{"compound": "KLi2Pd2", "space_group": "#129", "method": "DFT-r2SCAN", "magnetic moment per atom [μ_B/atom]": 0.00}